First-principles data

According to rev-vdW-DF2, the band of the antisymmetric deformation of CH3 bonded to N (the higher in wavenumber of 2 such; 2 modes per cell) at the reacting site after the step O-H* + O-Hf(NEtMe)3* → (O)2Hf(NEtMe)2* + HNEtMe (earlier: Hf(NEtMe)4 binds at O-H and loses NEtMe as HNEtMe) on a-SiO₂ (4.1 OH/nm²) (1.5 nm² cell) (remark: such values missed their lab check in r2SCAN+rVV10; one small patch, and a learned potential made the glass; the product may have lower forms) has a harmonic wavenumber (intensity-weighted mean) of 1456 cm-1.
According to PBEsol, the band of the antisymmetric deformation of GeH3 bonded to Ge (4 modes per cell) at the reacting site after the step Ge2H6(g) → GeH3* + GeH3* (at the two atoms of one dimer (bare Ge and bare Ge)) on (2×1) Si(001) with H termination everywhere else (2.4 nm² cell) (remark: the product may have lower forms) has a harmonic wavenumber (intensity-weighted mean) of 840 cm-1.